First-principles data

* HgZn$_{2}$S$_{3}$ [P3m1, No. 156], +1% biaxial strain in the (0001) plane: DFT-r2SCAN strain normal to the (0001) plane -0.668 %
* AlB2-type YB$_{2}$, -2% biaxial strain in the (0001) plane: DFT-PBE strain normal to the (0001) plane 1.017 %
* ZrTaNb$_{4}$N$_{6}$ [P3m1, No. 156], -1.5% biaxial strain in the (0001) plane: DFT-PBEsol strain normal to the (0001) plane 0.781 %
* SiGe [P$\bar{3}$m1, No. 164], +3% biaxial strain in the (0001) plane: DFT-PBE strain normal to the (0001) plane -0.804 %
* wurtzite ZnS, +2.4% biaxial strain in the (0001) plane: DFT-PBE strain normal to the (0001) plane -1.339 %
* Sc2TaNbSe6 [R3], +3% biaxial strain in the (0001) plane: DFT-PBE strain normal to the (0001) plane -2.396 %
* Al$_{5}$InN$_{6}$ [P31m, No. 157], -1.5% biaxial strain in the (0001) plane: DFT-PBE strain normal to the (0001) plane 0.811 %
* SnSi4Ge5 [R3m], -1% biaxial strain in the (0001) plane: DFT-PBE strain normal to the (0001) plane 0.443 %
* GaAlAsSb [R3m], +1.6% biaxial strain in the (0001) plane: DFT-PBE strain normal to the (0001) plane -0.707 %
* A-La$_{2}$O$_{3}$, -0.5% biaxial strain in the (0001) plane: DFT-PBE strain normal to the (0001) plane 0.603 %
* InSbSeTe$_{2}$ [R3m, No. 160], -3% biaxial strain in the (0001) plane: PBE+D3(BJ) strain normal to the (0001) plane 3.284 %
* SbFeO$_{3}$ [R3c, No. 161], -0.5% biaxial strain in the (0001) plane: DFT-PBEsol strain normal to the (0001) plane 0.183 %
* WHfS$_{4}$ [P$\bar{6}$m2, No. 187], -1.6% biaxial strain in the (0001) plane: rev-vdW-DF2 strain normal to the (0001) plane 0.559 %
* Ba$_{2}$OS [R$\bar{3}$m, No. 166], +1% biaxial strain in the (0001) plane: DFT-PBEsol strain normal to the (0001) plane -0.889 %
* BaSrTi$_{2}$O$_{6}$ [R3m, No. 160], -0.8% biaxial strain in the (0001) plane: DFT-PBE strain normal to the (0001) plane 0.298 %
* AgAu$_{3}$O$_{2}$ [R$\bar{3}$m, No. 166], -1.5% biaxial strain in the (0001) plane: DFT-PBEsol strain normal to the (0001) plane 2.322 %
* TcN [P6$_{3}$/mmc, No. 194], +2.4% biaxial strain in the (0001) plane: DFT-PBE strain normal to the (0001) plane -2.142 %
* BaW6O18 [P6mm], -3% biaxial strain in the (0001) plane: DFT-PBEsol strain normal to the (0001) plane 0.311 %
* Co$_{4}$SiGe$_{3}$ [R3, No. 146], +1% biaxial strain in the (0001) plane: DFT-PBEsol strain normal to the (0001) plane -0.692 %
* GaAlPSb [P3m1, No. 156], +1% biaxial strain in the (0001) plane: DFT-PBEsol strain normal to the (0001) plane -0.420 %
* ZrMoMn2Ru4 [R-3m], -0.75% biaxial strain in the (0001) plane: DFT-PBEsol strain normal to the (0001) plane 0.599 %
* IrV$_{3}$O$_{6}$ [R3m, No. 160], +1.5% biaxial strain in the (0001) plane: DFT-PBE strain normal to the (0001) plane -3.445 %
* TiSiC$_{2}$ [P3m1, No. 156], +2.4% biaxial strain in the (0001) plane: DFT-PBE strain normal to the (0001) plane -1.349 %
* SbVSe$_{4}$ [P6$_{3}$/mmc, No. 194], -3.6% biaxial strain in the (0001) plane: PBE+D3(BJ) strain normal to the (0001) plane 4.152 %
* Al$_{2}$CS [R3m, No. 160], -3.6% biaxial strain in the (0001) plane: DFT-PBE strain normal to the (0001) plane 1.487 %
* CaNi$_{4}$O$_{8}$ [R$\bar{3}$m, No. 166], -2.4% biaxial strain in the (0001) plane: DFT-PBE strain normal to the (0001) plane 1.634 %
* Al$_{2}$NP [R3m, No. 160], -3% biaxial strain in the (0001) plane: DFT-PBEsol strain normal to the (0001) plane 1.904 %
* β-GaS [P63/mmc], -0.75% biaxial strain in the (0001) plane: PBE+D3(BJ) strain normal to the (0001) plane 0.323 %
* GaAlN$_{2}$ [P3m1, No. 156], -2% biaxial strain in the (0001) plane: DFT-PBEsol strain normal to the (0001) plane 1.016 %
* GaAl$_{5}$P$_{3}$As$_{3}$ [P3m1, No. 156], +1% biaxial strain in the (0001) plane: DFT-r2SCAN strain normal to the (0001) plane -0.473 %
* β-Si$_{3}$N$_{4}$, -1.5% biaxial strain in the (0001) plane: DFT-PBE strain normal to the (0001) plane 0.658 %
* SnGe [R3m, No. 160], -1.6% biaxial strain in the (0001) plane: DFT-PBEsol strain normal to the (0001) plane 0.952 %